Simulation summary

compound & case & method & remark & clamped-ion permittivity ε$_{∞}$,a & high-frequency dielectric constant along b & cc component of the high-frequency dielectric tensor ε$_{∞}$ \\
\hline
RP-type layered perovskite Sr$_{3}$Zr$_{2}$O$_{7}$ & Cmc21 symmetry, no applied stress, a ≤ b in the frame of the ideal RP cell & GGA-PBEsol & the same calculation in PBEsol on the r2SCAN+rVV10 structure missed its lab check & 4.38 & 4.38 & 4.32 \\
Dy/Ta co-substituted anatase TiO$_{2}$ with 1 Dy and 1 Ta on the Ti sublattice per 8 f.u. & most stable arrangement identified, P1 cell fully relaxed at 0 GPa, ideal anatase axis convention with a ≤ b & PBEsol on r²SCAN+rVV10 geometries & this method missed its lab check & 6.16 & 5.97 & 5.45 \\
perovskite (CaTiO$_{3}$)_8 containing 7 substitutional Sn at Ti positions & single SQS realization in space group P$\bar{1}$, no external stress, a ≤ b ≤ c in the pseudocubic frame & LDA & the same calculation in PBEsol on the r2SCAN+rVV10 structure missed its lab check & 4.43 & 4.49 & 4.47 \\
BaTiO$_{3}$ perovskite with 1 Ba on Ti sites and 1 oxygen vacancy per 8 f.u. & zero-stress geometry with Cm symmetry, lowest-energy atomic arrangement found, axes chosen so that a$_{pc}$ ≤ b$_{pc}$ ≤ c$_{pc}$ & PBEsol on r²SCAN+rVV10 geometries & this method missed its lab check & 4.91 & 4.91 & 4.60 \\
rock-salt phase of BaO & stress-free, space group Fm-3m, pseudocubic axes a ≤ b ≤ c & r²SCAN+rVV10 & not checked against measurements; from finite fields, so perhaps 2-3% low & 3.87 & 3.87 & 3.87 \\
perovskite SrTiO$_{3}$ with 1 La and 1 Na both substituting for Sr per 4 formula units & lowest arrangement found, stress-free, space group Amm2, pseudocubic axes a ≤ b ≤ c & LDA & the same calculation in PBEsol on the r2SCAN+rVV10 structure missed its lab check & 6.44 & 6.36 & 6.31 \\
TiO$_{2}$ in the rutile structure with Sc on 2 of the Ti sites and 1 O site left vacant in 8 formula units & lowest-energy ordering sampled, (001) thin film, biaxial misfit strain of -2%, Imm2 structure, undistorted rutile axes labeled so that a ≤ b & PBEsol on r²SCAN+rVV10 geometries & this method missed its lab check & 5.87 & 5.87 & 6.45 \\
perovskite-type BaZrO$_{3}$ & (001) film at +1% biaxial strain, space group Fmmm, pseudocubic axes a ≤ b & PBEsol on r²SCAN+rVV10 geometries & this method missed its lab check; its symmetry isn't settled & 4.94 & 4.93 & 4.95 \\
Ruddlesden-Popper Ba2HfO4 & (001) film at 0% biaxial strain, space group I4/mmm, the ideal Ruddlesden-Popper cell's axes a ≤ b & PBEsol on r²SCAN+rVV10 geometries & this method missed its lab check & 4.40 & 4.40 & 4.52 \\
rutile TiO$_{2}$/SnO$_{2}$ (100) superlattice & alternating 2 and 2 cation planes, zero stress, space group Pc, ideal rutile axes & PBEsol on r²SCAN+rVV10 geometries & this method missed its lab check & 5.35 & 5.57 & 6.17 \\
RP-type layered perovskite Ba$_{3}$Ti$_{2}$O$_{7}$ & stress-free, space group Fmm2, the ideal Ruddlesden-Popper cell's axes a ≤ b & GGA-PBEsol & the same calculation in PBEsol on the r2SCAN+rVV10 structure missed its lab check & 5.53 & 5.53 & 5.42 \\
rock-salt MgO with 2 Be for Mg in 16 formula units & one quasi-random cell, stress-free, space group Cm, pseudocubic axes a ≤ b ≤ c & PBEsol on r²SCAN+rVV10 geometries & this method missed its lab check & 3.18 & 3.18 & 3.20 \\
perovskite (SrTiO$_{3}$)_4 containing 1 substitutional Hf at Ti positions & (111) film clamped to the lattice of SrRuO3, space group P1, pseudocubic axes a ≤ b ≤ c & LDA & the same calculation in PBEsol on the r2SCAN+rVV10 structure missed its lab check; for one orientation of the dopants & 5.72 & 5.73 & 5.64 \\
rutile TiO$_{2}$ with 1 O replaced by N and 1 by F in a supercell of 16 formula units & lowest arrangement found, stress-free, space group Fmm2, the ideal rutile cell's axes a ≤ b & LDA & the same calculation in PBEsol on the r2SCAN+rVV10 structure missed its lab check & 7.32 & 7.32 & 8.66 \\
rutile TiO$_{2}$ & (110) film strained 50% of the way to the lattice of RuO2, space group Cmm2, the ideal rutile cell's axes a ≤ b & LDA & the same calculation in PBEsol on the r2SCAN+rVV10 structure missed its lab check & 7.68 & 7.68 & 8.83 \\
rutile TiO2 with 2 Al for Ti and 1 O vacancy in 8 formula units & lowest arrangement found, (101) film clamped to the lattice of MoO2, space group P1, the ideal rutile cell's axes & GGA-PBEsol & the same calculation in PBEsol on the r2SCAN+rVV10 structure missed its lab check & 4.97 & 5.17 & 6.27 \\
perovskite SrZrO3 & (001) film at 0% biaxial strain, space group Pnma, pseudocubic axes a ≤ b & LDA & the same calculation in PBEsol on the r2SCAN+rVV10 structure missed its lab check & 4.67 & 4.64 & 4.67 \\
rocksalt-structured MgO/BeO superlattice with (110) interfaces & 4/2 stacking of cation planes, fully relaxed cell, P21 symmetry, pseudocubic setting a ≤ b & GGA-PBEsol & the same calculation in PBEsol on the r2SCAN+rVV10 structure missed its lab check & 3.15 & 3.11 & 3.14 \\
perovskite SrTiO3 & (001) film clamped to the lattice of SrVO3, space group I4cm, pseudocubic axes a ≤ b & GGA-PBEsol & the same calculation in PBEsol on the r2SCAN+rVV10 structure missed its lab check & 6.22 & 6.22 & 5.72 \\
perovskite (SrTiO$_{3}$)_4 containing 1 substitutional Mg at Sr positions & stress-free, space group Pm, pseudocubic axes a ≤ b ≤ c & LDA & the same calculation in PBEsol on the r2SCAN+rVV10 structure missed its lab check & 5.98 & 5.85 & 5.32 \\
anatase TiO2 with 2 Bi for Ti and 1 O vacancy in 12 formula units & lowest arrangement found, stress-free, space group P1, the ideal anatase cell's axes a ≤ b & LDA & the same calculation in PBEsol on the r2SCAN+rVV10 structure missed its lab check; the anatase cell is partly reconstructed & 6.26 & 6.35 & 5.93 \\
perovskite SrTiO3 with 4 Ca for Sr in 8 formula units & one quasi-random cell, (001) film clamped to the lattice of SrRuO3, space group Pm, pseudocubic axes a ≤ b & GGA-PBEsol & the same calculation in PBEsol on the r2SCAN+rVV10 structure missed its lab check; for one orientation of the dopants & 5.50 & 5.80 & 6.01 \\
TiO$_{2}$ (anatase, 8 f.u. cell, 7 Ge in place of Ti) & P$\bar{4}$2m, one SQS, σ$_{ij}$ = 0, ideal anatase frame with a ≤ b & PBEsol on r²SCAN+rVV10 geometries & this method missed its lab check & 4.28 & 4.28 & 4.34 \\
TiO$_{2}$ (anatase, 16 f.u.) with 2 of the Ti sites occupied by Al and 1 of the O sites vacant & SG P1, 1 SQS cell, unstressed, ideal-anatase axes a ≤ b & PBEsol on r²SCAN+rVV10 geometries & this method missed its lab check & 6.22 & 5.99 & 5.73 \\